DFT results

| compound | system | functional | remark | energy of the transition state relative to the neutral passivated site alone and an electron at the conduction edge of Si [eV] |
|---|---|---|---|---|
| a Si dangling bond (backed by two Si and one O) near the interface of SiO2 on Si(001) (model 3) | 0.7 Å into the Si from interface 2, total charge -1, reaction: Si-H → bare Si + H in a nearby bond | HISS | one path at one site in one model; more than one step, with one saddle converged; the same calculation in HSE06 missed its lab check | 3.48 |